Within hybrid DFT (HSE06), a Vac_{Y}^× center (3-fold site) in Y8CTe3S3 [R-3m, No. 166] (30-atom host supercell, chemical potentials taken from the elemental phases) (remark: doubtful: it includes the strain energy of another functional's geometry) is found to have a formation energy E_f of 1.81 eV.
Within DFT-PBEsol, a Ti_{Ru} center in Al3Ru2 [I4/mmm, No. 139] (sublattice concentration 1/10) is found to have a D(E) averaged from about 0.4 eV below to about 0.4 eV above EF of 0.306 states/eV per atom.
A Pt_{La}^× center in PtNiLa2O6 [C2/m, No. 12] (supercell of 30 atoms) was studied in hybrid DFT (HSE06) (remark: not the ground state), where its mean outward displacement of first-shell atoms from the defect site equals -0.076 Å and its maximum atomic displacement in the host lattice equals 0.258 Å.
Within DFT-PBEsol, a Cd_{Sn} center (site 2 of 3) in Sn4IrRh3Ba2 [P-4m2, No. 115] (sublattice concentration 1/16) is found to have a substitution energy E_sub of 0.81 eV.
Within SG4, Ag2SrGeS4 [I222, No. 23] is found to have a calculated largest Eg near the Fermi energy of 0.357 eV and a calculated energy gap between occupied and unoccupied states of 0.357 eV. Measurements on Ag2SrGeS4 (tetragonal) find a band gap of 1.73 eV.
Within DFT (r2SCAN), Sn3Au3CuIn2 (11-20) [P3m1, No. 156] (9.2 Å thick layer) is found to have a work function Φ of 4.39 eV.
A neutral Ra vacancy in RaIn2P2 [P63/mmc] (30-atom cell) was studied in EV93 (remark: doubtful), where its net μ_spin per cell equals 0.445 μ_B and its maximum spin magnetic moment on a single atom equals 0.010 μ_B.
Within DFT-PBEsol, Mn substituting for Fe (next to 8 Fe) in Fe5Si3 [Im-3m] (5% Mn) is found to have a length of lattice vector a of 5.484 Å, a mean distance between the dopant and its 8 nearest neighbours of 2.376 Å and an atomic volume change ΔΩ/Ω0 of 0.094 %.
AlMo2Ti3 [P4/mmm, No. 123] was studied in hybrid DFT (HSE06), where its calculated energy gap equals 0.00 eV.
Within r2SCAN+SOC, a Vac_{Cu}^× center in Cu4IrHf [F-43m, No. 216] (supercell of 24 atoms) is found to have a D(E) averaged from about 0.4 eV below to about 0.4 eV above EF of 0.604 states/eV per atom.
In2Pd (100) [I4/mcm, No. 140] (13.1 Å thick layer) was studied in r2SCAN+D3(BJ), where its D(E) averaged from about 0.2 eV below to about 0.2 eV above EF equals 0.404 states/eV per atom.
Within hybrid DFT (HSE06), Na3LiWO5 [P-1] is found to have a calculated largest Eg near the Fermi energy of 5.140 eV and a calculated energy gap between occupied and unoccupied states of 5.140 eV.
Sn4NiLa2 (010) [Amm2, No. 38] (11.3 Å thick layer) was studied in DFT-PBEsol, where its mean nearest-neighbour (NN) spacing equals 2.780 Å, its film thickness (nucleus to nucleus) equals 9.537 Å and its shortest nearest-neighbor distance equals 2.409 Å.
A Sc_{La} center in Ga8NiLa2 [Cmmm, No. 65] (sublattice concentration 1/6) was studied in DFT-PBEsol, where its D(E) averaged from about 0.4 eV below to about 0.4 eV above EF equals 0.421 states/eV per atom.
Within hybrid DFT (HSE06), Sr3AsSb (100) [Pmmn, No. 59] (7.1 Å thick layer) is found to have a calculated energy gap of 0.59 eV.
Within r2SCAN+rVV10, a 2D slab of PtSn2Hf2Se10 [Cm, No. 8] (1L) is found to have a heat of formation of -0.79 eV/atom.
Within TM, a Vac_{W}^× center in Mo2WTiSi8 [P4/mmm, No. 123] (supercell of 48 atoms) is found to have a D(E) averaged from about 0.4 eV below to about 0.4 eV above EF of 0.269 states/eV per atom.
GaZr3N (110) [Cmcm, No. 63] (12.9 Å thick layer) was studied in MACE-MPA-0 (machine-learned potential), where its surface energy σ equals 1.89 J m⁻².
Ti3NbO8 [C2/m, No. 12] was studied in DFT-PBEsol (remark: doubtful: the average over energy may be far from the value at the Fermi level itself, and can even change the other way), where its D(E) averaged from about 0.4 eV below to about 0.4 eV above EF equals 0.469 states/eV per atom.
BiSO (100) [I4/mmm, No. 139] (5.9 Å thick layer) was studied in DFT (LDA), where its work function Φ equals 4.26 eV.
Within DFT (LDA), a P_{Te} center in IrSc6Te2 [P31m, No. 157] (sublattice concentration 1/12) is found to have a D(E) averaged from about 0.4 eV below to about 0.4 eV above EF of 1.012 states/eV per atom.
A neutral Mo vacancy (site 6 of 7) in WMo7N4 [Pmm2] (24-atom cell, from the pure elements) was studied in DFT-PBEsol, where its formation energy E_f equals 1.81 eV.
The (101) surface of Mg3PtAu2 [P4/mmm] (6.0 Å film) was studied in BEEF-vdW, where its D(E) averaged from about 0.2 eV below to about 0.2 eV above EF equals 0.367 states/eV per atom.
Within DFT (r2SCAN), Li2KF3 (100) [I4/mmm, No. 139] (7.5 Å thick layer) is found to have an electron affinity (EA) of 0.55 eV.